Computed values

Calculations on orthorhombic calcium gold silicide CaAu2Si in Pnma, #62 with r2SCAN yield a density of 9.83 g/cm³, an energy above competing phases of 30 meV/atom, a cohesive energy of 4.00 eV/atom and a states at Fermi level of 0.25 per eV per atom.

With r²SCAN+rVV10, we obtain for TaS in P63/mmc a density of 11.65 g/cm³, an energy above competing phases of 221 meV/atom, a cohesive energy of 6.55 eV/atom and a states at Fermi level of 0.56 per eV per atom. Experiment gives TaS (phase not stated) a density of 9.2 g/cm³.

Calculations on tetragonal silver cadmium aluminum telluride AgCdAlTe3 in I-42d, #122 with r²SCAN+rVV10 yield a density of 5.51 g/cm³, an energy above competing phases of 6 meV/atom and a cohesive energy of 3.06 eV/atom.

Calculations on tetragonal lead yttrium telluride PbY5Te4 in I4/m, #87 with r²SCAN+rVV10 yield a density of 6.57 g/cm³, an energy above competing phases of 7 meV/atom, a cohesive energy of 4.93 eV/atom and a states at Fermi level of 0.43 per eV per atom.

With r2SCAN, we obtain for tetragonal BeGeAs2 in I-42d, #122 a density of 4.86 g/cm³, an energy above competing phases of -66 meV/atom and a cohesive energy of 3.60 eV/atom.

Calculations on rhombohedral CdAlSbS in R3m, #160 with r²SCAN+rVV10 yield a density of 4.51 g/cm³, an energy above competing phases of 37 meV/atom and a cohesive energy of 3.28 eV/atom.

Calculations on orthorhombic lithium hafnium nitride LiHf4N5 in Immm, #71 with r2SCAN yield a density of 11.57 g/cm³, a cohesive energy of 6.93 eV/atom and a states at Fermi level of 0.163 per eV per atom.

With r2SCAN, we obtain for orthorhombic intermetallic LuIrCu in Imma, #74 a density of 14.60 g/cm³, an energy above competing phases of 17 meV/atom, a cohesive energy of 5.77 eV/atom and a states at Fermi level of 0.49 per eV per atom.

With r2SCAN, we obtain for rhombohedral neodymium titanium tin oxide Nd4TiSn3O14 in R-3m, #166 a density of 6.83 g/cm³ and an energy above competing phases of 16 meV/atom.

With r²SCAN+U, we obtain for Rh2O3(II)-type Fe2O3 a density of 5.38 g/cm³ and an energy above competing phases of 58 meV/atom. Measurements on Fe2O3 (α (hematite), R-3c) find a density of 5.26 g/cm³.

Calculations on NaLiCdO2 in P3m1 with r2SCAN yield a density of 4.69 g/cm³, an energy above competing phases of 54 meV/atom and a cohesive energy of 3.35 eV/atom.

Calculations on hexagonal intermetallic Zr5CuIn3 in P-62m, #189 (NSP calculation) with r2SCAN yield a density of 7.44 g/cm³, a cohesive energy of 4.73 eV/atom and a states at Fermi level of 0.956 per eV per atom.

Calculations on rhombohedral KSbO3 in R-3, #148 with optB86b-vdW yield a density of 4.45 g/cm³ and an energy above competing phases of -83 meV/atom.

With PBEsol, we obtain for ThCr2Si2-type SmCo2Si2 a density of 7.36 g/cm³, an energy above competing phases of -64 meV/atom and a states at Fermi level of 0.59 per eV per atom.

With r2SCAN, we obtain for cubic intermetallic CaHfIr2 in Fm-3m, #225 a density of 14.05 g/cm³, a cohesive energy of 6.34 eV/atom and a states at Fermi level of 0.296 per eV per atom.

Calculations on orthorhombic intermetallic Ho2Ni2In in Cmmm, #65 with r²SCAN+rVV10 yield a density of 9.58 g/cm³, an energy above competing phases of -25 meV/atom and a states at Fermi level of 0.50 per eV per atom.

Calculations on In3GaP4 in P-43m with r2SCAN yield a density of 4.60 g/cm³, an energy above competing phases of 19 meV/atom and a cohesive energy of 3.35 eV/atom.

Calculations on CsK2PdF5 in P4/mbm with r²SCAN+rVV10 yield a density of 4.25 g/cm³, an energy above competing phases of -15 meV/atom and a cohesive energy of 3.82 eV/atom.

Calculations on rhombohedral strontium tantalum niobium oxide Sr24TaNb15O64 in R3m, #160 with r2SCAN yield a density of 4.79 g/cm³, an energy above competing phases of 65 meV/atom and a cohesive energy of 6.31 eV/atom.

Calculations on Pd5AgSn3 in P63/mcm with r2SCAN yield a density of 10.72 g/cm³, an energy above competing phases of 23 meV/atom, a cohesive energy of 4.10 eV/atom and a states at Fermi level of 0.28 per eV per atom.

Calculations on SrCu2As2 in I4/mmm with r²SCANh yield a density of 6.43 g/cm³ and an energy above competing phases of 8 meV/atom.

With r2SCAN, we obtain for tetragonal intermetallic Ti2MoZn in P4/mmm, #123 a density of 6.81 g/cm³, an energy above competing phases of -14 meV/atom, a cohesive energy of 4.33 eV/atom and a states at Fermi level of 0.92 per eV per atom.

Calculations on monoclinic lanthanum scandium selenide LaSc3Se6 in P21/m, #11 with r2SCAN yield a density of 5.12 g/cm³, an energy above competing phases of 36 meV/atom and a cohesive energy of 5.16 eV/atom.

Calculations on rhombohedral bismuth tungsten oxide Bi6WO12 in R-3, #148 with r2SCAN yield a density of 9.19 g/cm³, an energy above competing phases of 13 meV/atom and a cohesive energy of 4.47 eV/atom.